At the HSE06 ΔSCF on r2SCAN+rVV10 geometries level, a surface Al atom (bonded to 3 N and F; 1.8 Å below the adsorbate-free surface's top heavy atom) beside intact adsorbed TiCl4 on AlN(0001) with 75% F coverage relative to the top-layer Al sites (at a coverage of 1.00/nm²) (remark: its lab check passed, but had no case like this; the slab has an unscreened polarization field; the slab's own field lowers the top's lines by roughly 0.55 eV against the substrate's; a bond of the surface opens) shows an Al 2p3/2 binding energy shift relative to the substrate peak of 0.91 eV. According to HSE06 ΔSCF on r2SCAN+rVV10 geometries, a surface Al atom (bonded to 3 O, and to C of the adsorbate; 0.2 Å below the adsorbate-free surface's top heavy atom) beside reacted GaMe3 (split into C2H6Ga (on O) and CH3 (on Al)) on bare amorphous Al2O3 (coverage 0.90 per nm²) (remark: its lab check passed, but had no case like this; one small patch, and a learned potential made the glass; other products may be lower) has an Al 2p3/2 binding energy shift relative to the substrate peak of -1.01 eV.